## clean TiN (100) facet, reaction SiMe2(tBu)(NMe2) → SiMe2(tBu)* + NMe2* (SiMe2(tBu)(NMe2) = (tert-butyl)(dimethylamino)dimethylsilane), 1.16 nm² cell, gas at 10 Pa
transition-state theory on optB88-vdW//r2SCAN+rVV10 results
remark: r2SCAN+rVV10 missed its lab check on sticking probabilities; the product can fall back, so it assumes a further step that takes 1 s
log10 of the net turnover frequency in s⁻¹ at 150 °C, neglecting competing reactions: -9.4
log10 of the net turnover frequency in s⁻¹ at 250 °C, neglecting competing reactions: -9.9
log10 of the net turnover frequency in s⁻¹ at 350 °C, neglecting competing reactions: -10.7
log10 of the net turnover frequency in s⁻¹ at 450 °C, neglecting competing reactions: -11.2

## low-density a-InGaZnO4 (ρ = 5.24 g/cm³), H atom (of a hydroxyl; nearest O at 0.968 and 2.52 Å; its O has Zn at 2.04 Å (which has 4 O), Zn at 2.18 Å (5 O), In at 2.24 Å (5 O)) at interstitial H (charge -1; as a hydroxyl; nearest metals Zn at 2.5 Å, In at 2.7 Å, Zn at 2.7 Å, Ga at 3.0 Å and Zn at 3.2 Å)
HSE06 on r2SCAN geometries results
remark: such values missed their lab check, which had only other elements; a learned potential made the glass; metals trap two of the electrons, and in HSE06 such forms are almost never as stable as charge +1; includes a lasting rearrangement of the glass
C_Q(²H): 0.303 MHz
asymmetry parameter η of the electric field gradient tensor: 0.03

## gaseous Ti(MeCp)I3⁻, doublet, anion of: triiodo(methylcyclopentadienyl)titanium
ωB97X-D3(BJ) results
minimum I atomic spin population (Hirshfeld): 0.03
max. Hirshfeld spin on any one I atom: 0.04

## splitting of the Si–O linkage of Si(NH2)(OH)2-OSiH3 (a molecular model of silicon oxynitride) by the OH⁻ anion in aqueous media, 3 further explicit waters, etchant at 1 mol/L, associative path
r2SCAN-D4/SMD//B3LYP-D4 results
remark: this method missed its lab check; the change with temperature is unreliable
log10 of the Eyring rate constant per bond (s⁻¹) at 80 °C and 1 M etchant: 5.9

## (101) facet of SiO2 (α-cristobalite) terminated by NH2 at an areal density of 4.9 nm⁻², band of the symmetric N-H stretch of weakly hydrogen-bonded NH2 bonded to Si (one mode per cell) at the reacting site before the step N-H* + SiMe3(NMe2) → N-SiMe3* + HNMe2, 1.6 nm² cell
rev-vdW-DF2 results
remark: one of several forms of this termination
mean bond length ⟨r⟩ of the stretching bonds: 1.026 Å

## amorphous In-Zn oxide (In:Zn = 1:5), In atom (bonded to 5 O; to 6 O without the defect; 2.51 Å from the defect) (the lower in coupling of 2 such) at an O vacancy (charge +2; the missing O was bonded to 3 In and 2 Zn; nearest metals In at 2.5 Å, In at 2.5 Å, Zn at 2.5 Å, In at 2.6 Å and Zn at 2.7 Å)
LAK on r2SCAN geometries results
remark: such values missed their lab check, which had only other elements; a learned potential made the glass
¹¹⁵In nuclear quadrupole coupling constant (C_Q): 105 MHz

## indium gallium oxide (amorphous, 3 In per 1 Ga), O atom (bonded to 2 In and 1 Ga; 2.75 Å from the defect) at an O vacancy holding one H (charge +1; as H on metal; the missing O was bonded to 3 In and 1 Ga; nearest metals Ga at 1.8 Å, In at 2.3 Å, In at 2.4 Å, In at 2.8 Å and In at 3.7 Å)
r2SCAN results
remark: not checked against measurements; a learned potential made the glass; without the cell's charged background, about 0.2 eV higher per unit of positive charge; with the core hole its sign may differ
initial-state O 1s core-level shift (CLS) from the mean O binding energy in the defect-free film: 0.50 eV
change in the atom's initial-state O 1s binding energy on introducing the defect: 0.13 eV

## C (Fd-3m), interstitial Li, charge -1
HSE06 results
remark: from a small supercell, whose images affect the defect strongly
minimum lithium–carbon separation r_min: 1.60 Å
radial force constant of the shortest Li–C pair: 17.8 eV/Å²
interatomic distance r_Li–C (2nd nearest C): 1.63 Å
Li–C stretching force constant for the 2nd nearest C atom: 16.9 eV/Å²
distance from Li to each of its 3rd to 5th closest C neighbors: 1.73 Å
spring constant for stretching between lithium and the 3rd to 5th closest carbon atoms: 10.5 eV/Å²